transition-state theory on r2SCAN+rVV10 predicts that the reaction [C4H10O3P]* + Ru(PhEt)(Et-chd) → [C4H10O3P]Ru(PhEt)* + Et-chd (Ru(PhEt)(Et-chd) = (1-ethyl-1,4-cyclohexadiene)(ethylbenzene)ruthenium) at a full inhibitor layer of butylphosphonic acid (bound by BuPO3H2 → PC4H10O3* + ½ H2; 5.6 per nm²) on bare TiN(100) (1.78 nm² cell, gas at 10 Pa) (remark: not checked against measurements; from a constrained structure, not a true saddle; with estimated vibrations) has a log10 of the reactive sticking probability at 250 °C of -86.9.